Calculated properties

[HSE] rhombohedral intermetallic Hf₃Nb₃Au₂ in #155: calculated bandgap energy = 0.00 eV
[DFT-LDA] trigonal scandium aluminum nitride (Sc₂AlN₃) in #164: volume = 10.0 A^3/atom
[GGA-PBEsol] cubic niobium oxide (NbO) in #221, ε_[111] = +1%, uniaxial: min. optical phonon freq. at Γ (imag. as negative) = 158.9 cm-1
[GGA-PBEsol] tetragonal beryllium selenide (BeSe) in #136, ε_[001] = +2%, uniaxial: calculated bandgap energy = 2.76 eV [expt.: unstrained BeSe (adamantine, F-43m): band gap 4.3 eV (300 K)]
[PET-OMat-S (machine-learned potential)] tetragonal Li₃PO₄ in #121: single-crystal elastic constant C44 = 62.67 GPa, Poisson's ratio νH in the Hill approximation = 0.253, longitudinal sound velocity vl (polycrystalline) = 7.341 km s⁻¹, speed of sound (shear waves, polycrystal) = 4.220 km s⁻¹, θD^el = 650.2 K
[r²SCAN] BaZrN2 in P4/nmm, at 16 GPa: min. optical phonon freq. at Γ (imag. as negative) = 86.23 cm-1
[GGA-PBEsol] SnPbGe2 in Pmc21: volume = 30.0 A^3/atom
[PET-MAD-S 1.6 (machine-learned potential)] tetragonal barium aluminum silicide (BaAl₃Si) in #107: volume = 22.3 A^3/atom
[PET-OMat-S (machine-learned potential)] tetragonal magnesium beryllium zinc selenide (MgBe₂ZnSe₄) in #111: volume = 21.1 A^3/atom
[PET-MAD-S 1.6+D3(BJ) (machine-learned potential)] monoclinic cadmium mercury oxide (CdHg₃O₄) in #6, -1% (010) biaxial strain (remark: without LO-TO splitting): highest Γ-point phonon frequency = 598 cm-1
[PET-OMat-S (machine-learned potential)] TaNbMn in Imma: volume = 16.1 A^3/atom
[r²SCAN] rhombohedral Mg₂SeTe in #166, external pressure of 2 GPa: min. optical phonon freq. at Γ (imag. as negative) = 87.02 cm-1
[r²SCAN] tetragonal Mg₂GeS₄ in #121: me* = 0.77 m_e
[GGA-PBEsol] tetragonal La₂Zn₂AsSbO₂ in #99, +2.4% (001) biaxial strain: E(ε) − E(0) = 9.794 meV per atom, mean in-plane stress σ∥ (positive = tensile) = 3.238 GPa
[DFT-LDA] cubic Al₃BN₄ in #215, external pressure of 6 GPa (remark: without LO-TO splitting): highest Γ-point phonon frequency = 794 cm-1
[PET-MAD-S 1.6 (machine-learned potential)] In3Al2Sb2As3 in R3m (remark: without LO-TO splitting): highest Γ-point phonon frequency = 357 cm-1